Computed values

compound & space group & measured & theory & result \\
\hline
tetragonal Al4W2Ca & I4/mmm & - & r2SCAN meta-GGA & density 7.11 g/cm³; energy above competing phases 46 meV/atom; cohesive energy 4.83 eV/atom; states at Fermi level 0.51 per eV per atom \\
ilmenite-type manganese metagermanate & R-3 & MnGeO3 (orthopyroxene, Pbca): density 4.777 g/cm³ (calculated from lattice constants, X-ray diffraction) & r2SCAN meta-GGA & density 5.58 g/cm³; energy above competing phases -12 meV/atom; cohesive energy 5.00 eV/atom \\
La2Rh & Pnma & - & r2SCAN meta-GGA & density 7.41 g/cm³; energy above competing phases 4 meV/atom; cohesive energy 5.04 eV/atom; states at Fermi level 0.80 per eV per atom \\
tetragonal Cd2TeS & P-4m2 & - & r2SCAN+rVV10 & density 5.40 g/cm³; energy above competing phases 39 meV/atom; cohesive energy 2.67 eV/atom \\
hexagonal AlSc2B2 & P-6m2 & - & r2SCAN meta-GGA & density 3.21 g/cm³; energy above competing phases 108 meV/atom; cohesive energy 5.42 eV/atom; states at Fermi level 0.68 per eV per atom \\
Ca3Bi2Ge3O12 & Ia-3d & - & r2SCAN meta-GGA & density 5.76 g/cm³; energy above competing phases 35 meV/atom; cohesive energy 5.02 eV/atom \\
triclinic V4O7F5 & P1 & - & r2SCAN+U & density 3.40 g/cm³; energy above competing phases 7 meV/atom \\
monoclinic V2ZnSrO7 & P2_1/c & - & r2SCAN+U & density 4.16 g/cm³; energy above competing phases 16 meV/atom \\
half-Heusler yttrium platinum antimonide & - & - & r2SCAN meta-GGA & density 9.44 g/cm³; energy above competing phases -173 meV/atom; cohesive energy 5.47 eV/atom \\
monoclinic Bi6TiO16P2 & C2 & - & r2SCAN+rVV10 & density 7.98 g/cm³; energy above competing phases -16 meV/atom; cohesive energy 4.90 eV/atom \\
La2Te & Pnma & - & r2SCAN meta-GGA & density 6.23 g/cm³; energy above competing phases 119 meV/atom; cohesive energy 4.48 eV/atom; states at Fermi level 0.51 per eV per atom \\
rhombohedral Ni3TiY2 & R-3m & - & r2SCAN meta-GGA & density 6.68 g/cm³; energy above competing phases 105 meV/atom; cohesive energy 4.76 eV/atom; states at Fermi level 0.82 per eV per atom \\